First-principles data

We ran optB86b-vdW on a bilayer of α-In2Se3 (fourfold side down) on α-In2Se3 (fourfold side up) in AcBbA AbBcA stacking (with +4% biaxial strain applied, stacking notation starts at the bottom, capitals mark anions) (remark: not checked against measurements; sensitive to the choice of valence shells) and found that its ΔE relative to AcBbA BcCaB stacking is 123.13 meV per unit cell and its interlayer distance between facing atomic planes is 3.825 Å.